DFT results

Within DFT-PBEsol, rock-salt NaCl (Fm-3m) is found to have a calculated lowest direct bandgap of 4.990 eV. Measurements on it find a band gap of 8.5 eV (NaCl structure, approximate value). LiAlW2O8 (P2) (-1.5% biaxial strain in the (100) plane) was studied in DFT-PBE, where its calculated lowest direct bandgap equals 3.199 eV. Within DFT-PBEsol, Li$_2$TaNbO$_6$ (I4mm) ((001) biaxial strain, ε = +1.5%) is found to have a calculated lowest direct bandgap of 1.833 eV. Within revPBE+D3(BJ), Al2PAs (P3m1) is found to have a calculated lowest direct bandgap of 2.091 eV.